DFT results

compound, space group, system, functional, remark, formation energy [eV]
r-boron nitride, -, "neutral interstitial H atom, in the boron-rich limit, using a cell of 50 atoms", DFT-LDA, doubtful: it includes the strain energy of another functional's geometry, 2.78
cubic CoGeMnTi, F-43m, "neutral Co-on-Ge antisite, 32-atom supercell, elemental reference states", optPBE-vdW, doubtful: it includes the strain energy of another functional's geometry, 1.47
FePt3Ni8, P2/m, "neutral Fe-on-Pt antisite (next to 2 Fe and 10 Ni), 24-atom cell, from the pure elements", r2SCAN+rVV10, -, 0.42
tetragonal CaInLa2, P4/mmm, "neutral La-on-In antisite, 32-atom supercell, elemental reference states", HSE, doubtful: it includes the strain energy of another functional's geometry, 2.60
BaVS2O8, R-3, "neutral S vacancy, 36-atom cell, from the pure elements", r2SCAN+D3(BJ), -, 1.87
rhombohedral C3Nb2TaW, R3m, "neutral Ta vacancy, 28-atom supercell, elemental reference states", HSE, doubtful: it includes the strain energy of another functional's geometry, 4.52
rhombohedral C5MoTi2Zr2, R3m, "neutral Ti-on-Zr antisite (site 1 of 2), 40-atom supercell, elemental reference states", GGA-PBEsol, -, 0.05
Mo2NbS10W2, -, "neutral S vacancy (next to 2 Mo and 1 Nb) in a sheet, 30-atom supercell, elemental reference states", HSE, doubtful: it includes the strain energy of another functional's geometry, 2.90
hexagonal C2GaSnZr4, P-6m2, "neutral Zr-on-Ga antisite, 32-atom supercell, elemental reference states", r2SCAN+SOC, doubtful: it includes the strain energy of another functional's geometry, 1.86
cubic BRu3Ta, Pm-3m, "neutral B vacancy, 35-atom supercell, elemental reference states", HSE, doubtful: it includes the strain energy of another functional's geometry, 0.42
orthorhombic Cu5Ni5Sc2, Pmmm, "neutral Sc vacancy (next to 10 Cu and 8 Ni), 24-atom supercell, elemental reference states", PET-OMat-S (machine-learned potential), -, 3.51
CsMg4As3, P4/mmm, "neutral Cs vacancy, 32-atom cell, from the pure elements", r²SCAN, -, 3.38
monoclinic Cd2S2SeZn, Cm, "neutral Se vacancy (site 2 of 2), 24-atom supercell, elemental reference states", r2SCAN+rVV10, doubtful: it includes the strain energy of another functional's geometry, 2.81
Ga4P3Sb, I-42m, "neutral P vacancy (site 1 of 2), 32-atom cell, from the pure elements", MS0, doubtful: it includes the strain energy of another functional's geometry, 3.44
trigonal PtS4Ti, P-3m1, "neutral Ti-on-Pt antisite, 36-atom supercell, elemental reference states", rev-vdW-DF2, doubtful: it includes the strain energy of another functional's geometry, -2.55
monoclinic Te8Ti5, C2/m, "neutral interstitial C atom, in the tellurium-rich limit, using a cell of 26 atoms", HSE, doubtful: it includes the strain energy of another functional's geometry, 1.61
In5GaP5As, Pmm2, "neutral In vacancy (site 3 of 5), 24-atom cell, from the pure elements", PET-OMat-S (machine-learned potential), -, 3.93
Sn2In3AuS8, R3m, "neutral Sn vacancy (4-fold site), 28-atom cell, from the pure elements", TM, doubtful: it includes the strain energy of another functional's geometry, 0.62
triclinic In4Pd5Pt4, P-1, "neutral Pd-on-Pt antisite (site 1 of 2), 26-atom supercell, elemental reference states", HSE, doubtful: it includes the strain energy of another functional's geometry, -0.24
tetragonal MoPd6Zn, P4/mmm, "neutral Zn vacancy, 32-atom supercell, elemental reference states", HSE, doubtful: it includes the strain energy of another functional's geometry, 2.71
tetragonal AlFeSi, I4mm, "neutral Al vacancy, 27-atom supercell, elemental reference states", TM, doubtful: it includes the strain energy of another functional's geometry, 1.15
tetragonal CuPt5, P4/mmm, "neutral interstitial O atom, in the platinum-rich limit, using a cell of 24 atoms", r2SCAN+D3(BJ), -, 1.71
orthorhombic Al2SnZr5, Fmmm, "neutral Sn-on-Zr antisite (14-fold site), 32-atom supercell, elemental reference states", PET-OMat-S (machine-learned potential), -, 0.22
rhombohedral BaInIrZn, R3m, "neutral Ba self-interstitial, 32-atom supercell, elemental reference states", GGA-PBEsol, -, 0.98
tetragonal Ag3Au12Pd, P4/mmm, "neutral interstitial H atom, 32-atom supercell, elemental reference states", PET-MAD-S 1.6 (machine-learned potential), -, 0.58
spinel mercury chromium selenide, -, "neutral Se-on-Hg antisite, 28-atom supercell, elemental reference states", PET-OMat-S (machine-learned potential), -, 1.32
orthorhombic Br3CuK2, Pnma, "neutral K vacancy (7-fold site), 48-atom supercell, elemental reference states", r2SCAN+D3(BJ), doubtful: it includes the strain energy of another functional's geometry, 3.68
tetragonal B2Mg2Rh5V, P4/mbm, "neutral Rh-on-vanadium antisite, 40-atom supercell, elemental reference states", GGA-PBEsol, -, 1.09
rhombohedral Cd8SSeTe6, R3m, "neutral Cd vacancy (site 5 of 8), 48-atom supercell, elemental reference states", r²SCAN, -, 2.98
monoclinic BaMg2Sb2, C2/c, "neutral interstitial O atom, 40-atom supercell, elemental reference states", DFT-LDA, doubtful: it includes the strain energy of another functional's geometry, -3.28
trigonal CHf4N5Ti2, P3m1, "neutral N vacancy (site 1 of 5), 48-atom supercell, elemental reference states", HSE, doubtful: it includes the strain energy of another functional's geometry, 2.79
rhombohedral I6Na2SbTl, R3, "neutral I vacancy (site 2 of 2), 30-atom supercell, elemental reference states", AM05, doubtful: it includes the strain energy of another functional's geometry, 1.77